First-principles data

According to HSE06, tetragonal Pd₄Au₃Al (I4/mmm, #139) has a volume of 15.7 Å^3/atom.
According to SevenNet-l3i5 (machine-learned potential), hexagonal Na₃AgTe (P6₃/m, #176) has an E_form of -0.53 eV atom⁻¹.
At the vdW-DF3-opt2 level, LaInS2 (R-3m) (on the lattice of LaAuS2) shows a computed bandgap of 0.00 eV.
According to LDA+SOC, cubic NaLiTe (F4̄3m, #216) has a computed direct gap E_g,dir of 2.025 eV.